Calculated properties

With the learned potential PET-MAD, at its own relaxed structure and not DFT's, we obtain for MgPbCO4 (space group Pnma, no. 62) a volume in a learned potential, at its own relaxed structure of 12.89 Å³ per atom, a formation energy in a learned potential, at its own relaxed structures of -1.927 eV per atom and an energy above rivals in a learned potential, at its own relaxed structures of 14 meV per atom. With the learned potential PET-MAD, at its own relaxed structure and not DFT's, we obtain for RuCu2Te3 (space group Pmn21, no. 31) a volume in a learned potential, at its own relaxed structure of 20.74 Å³ per atom, a formation energy in a learned potential, at its own relaxed structures of -0.177 eV per atom and an energy above rivals in a learned potential, at its own relaxed structures of 56 meV per atom. With the learned potential PET-MAD, at its own relaxed structure and not DFT's, we obtain for MoCuO3 (space group P21/c, no. 14) a volume in a learned potential, at its own relaxed structure of 11.02 Å³ per atom, a formation energy in a learned potential, at its own relaxed structures of -1.554 eV per atom and an energy above rivals in a learned potential, at its own relaxed structures of 102 meV per atom. Calculations on Pt2MgP2 (space group R-3m, no. 166) with the learned potential PET-MAD, at its own relaxed structure and not DFT's yield a volume in a learned potential, at its own relaxed structure of 17.21 Å³ per atom, a formation energy in a learned potential, at its own relaxed structures of -0.640 eV per atom and an energy above rivals in a learned potential, at its own relaxed structures of 206 meV per atom.